Zr in place of Al at the 180° domain wall on (21-30) in wurtzite AlN, an IDB* with a kink every 2½ cells, whose step moves those kinks, charge +1, one defect per 123 Å² of wall
functional: LDA on r2SCAN+rVV10 geometries
remark: not checked against measurements; uncorrected for its images' field, which can attract the wall
activation energy of the single wall step that crosses the defect, taken in the easier direction: 0.961 eV
E_b (wall step through the defect, harder direction): 0.970 eV
maximum cumulative energy rise as the domain wall passes the defect, easier direction: 1.541 eV
overall activation energy for the domain wall to cross the defect, harder direction: 1.542 eV

saddle-point configuration for an inward O hop at the (Al,Ir)-terminated IrAl(110) surface, the most weakly bound atom of an adsorbed layer of 5.9 O atoms/nm² (3 per cell), with the others left on the surface, between its most stable site on the surface and that up to 2.15 Å deep
functional: rev-vdW-DF2
remark: the saddle leads to a state with another adatom moved
maximum displacement of a substrate atom due to all O atoms in the supercell: 0.67 Å
host deformation energy E_def (per cell, all O atoms combined): 2.75 eV

polar orthorhombic (Pca21) HfO2 with Si on 6.25% of the cation sites and Ti on 6.25% of the cation sites, stress-free, one quasi-random Hf28Si2Ti2O64 cell
functional: hybrid DFT (HSE06)
remark: not checked against measurements; the polar phase is strongly distorted
theoretical band-gap energy (counting any defect levels): 5.01 eV

hydroxylated α-Al2O3(0001), with 15.3 bridging OH per nm², then modified (added HCl: 0.7 per nm²), recoil ejection of Cl from the surface, kick along the outward normal to the Cl atom, which has no covalent bonds to the surface and is outermost, 1.37 nm² cell at 0 K, one trajectory after a recoil of 6.084 eV
functional: r2SCAN molecular dynamics
upward displacement of the Cl atom at 10.3 fs: 0.58 Å
upward displacement of the Cl atom at 19.3 fs: 1.06 Å
upward displacement of the Cl atom at 28.3 fs: 1.51 Å
upward displacement of the Cl atom at 38.8 fs: 2.00 Å
upward displacement of the Cl atom at 50.8 fs: 2.54 Å

reaction Ru(CO)5(g) + 3/2 AlH(CH3)2(g) → RuAl(s) + 1/2 Al(CH3)3(g) + 5 CO(g) + 3/2 CH4(g)
functional: ωB97M-V with measured sublimation enthalpies and rev-vdW-DF2's formation energy of the solid
remark: this method missed its lab check
ΔH_rxn(298 K): -1.28 eV

GaAs [F-43m], Se on As's site at the As core of the 30° Shockley partial, Burgers vector 1/6⟨112⟩, line along ⟨110⟩, glide plane (111), core structure: glide set, with its core atoms paired along the line, one defect per 16.0 Å of line
functional: DFT (r2SCAN)
remark: this method missed its lab check in Si; includes the potential of a charged line, which depends on the cell
dislocation binding energy for a Fermi level 0.1 eV above the valence band maximum, positive if attractive: -0.03 eV
dislocation binding energy for a Fermi level 0.65 eV above the valence band maximum, positive if attractive: 1.04 eV

the reaction Ru(dmbd)(CO)3* → Ru(CH3C(CH)C(CH2)CH3)(CO)3* + H* on Ru(10-15) precovered with 5.9 O per nm², 1.69 nm² cell, dmbd: 2,3-dimethylbutadiene
functional: r2SCAN+rVV10//rev-vdW-DF2
remark: the same calculation in rev-vdW-DF2 missed its lab check on clean surfaces' barriers; the search may have missed a lower arrangement of the layer
E_TS − E_IS, with the adsorbed reactant as initial state: 1.34 eV
transition-state energy relative to the gas-phase reactant: -2.51 eV

β-gallium(III) oxide, Ge_Ga-Fe_Ga complex, charge +1, spin 5/2, on the Ga site with 4 O at a mean 1.84 Å and the Ga site with 6 O at a mean 2.00 Å, about C1 symmetry, nucleus: Fe with 6 O at 1.93 to 2.22 Å, part of the defect and with the most spin
functional: hybrid DFT (HSE06)
remark: transition-metal guests' couplings missed their lab check; the orbital term is left out, and may be large
A_iso(⁵⁷Fe): -20.7 MHz
⁵⁷Fe dipolar hyperfine parameter A_dip (A∥ = A_iso + 2A_dip): 0.11 MHz